Computed values

DFT (LDA) gives perovskite CaTiO3 with 4 Ca replaced by La and 4 Ti by Ga in a supercell of 8 formula units (single SQS, zero stress, space group P1, pseudocubic axes with a ≤ b ≤ c) (remark: not checked against measurements; the perovskite cell's tilts and polarity may come from its cation order) an average bond angle at the anions bridging octahedra of 156.2 ° and a maximum deviation of the cell angles from 90° of 0.5 °. DFT-PBEsol gives perovskite NaTaO3 (stress-free, space group Pnma, pseudocubic axes a ≤ b ≤ c) (remark: not checked against measurements) an average bond angle at the anions bridging octahedra of 158.1 ° and a maximum deviation of the cell angles from 90° of 0.6 °. DFT-PBEsol gives the Ruddlesden-Popper form of Ba2SnO4 (I4/mmm, zero stress, ideal RP cell axes, a ≤ b) (remark: not checked against measurements) an average bond angle at the anions bridging octahedra of 180.0 °. r²SCAN+rVV10 gives perovskite (BaZrO3)_8 containing 2 substitutional Ca at Ba positions (single quasirandom supercell optimized at zero stress, Pmm2, pseudocubic axes ordered a ≤ b ≤ c) (remark: not checked against measurements; the perovskite cell's tilts and polarity may come from its cation order) an average bond angle at the anions bridging octahedra of 162.2 °. DFT (LDA) gives the perovskite polymorph of BaTiO3 (unstressed R3m structure, pseudo-cubic axes ordered a ≤ b ≤ c) (remark: not checked against measurements) an average bond angle at the anions bridging octahedra of 174.1 ° and a maximum deviation of the cell angles from 90° of 0.1 °. DFT-PBEsol gives perovskite SrTiO3 with 4 Ca for Sr in 8 formula units (one quasi-random cell, (001) film at +2% biaxial strain, space group Pm, pseudocubic axes a ≤ b) (remark: not checked against measurements; the perovskite cell's tilts and polarity may come from its cation order; for one orientation of the dopants) an average bond angle at the anions bridging octahedra of 159.5 °. DFT-PBEsol predicts that perovskite (BaTiO3)_8 containing 2 substitutional Ca at Ba positions (single SQS cell, stress σ = 0, SG P4mm, pseudocubic setting with a ≤ b ≤ c) (remark: not checked against measurements; the perovskite cell's tilts and polarity may come from its cation order) has an average bond angle at the anions bridging octahedra of 172.1 °.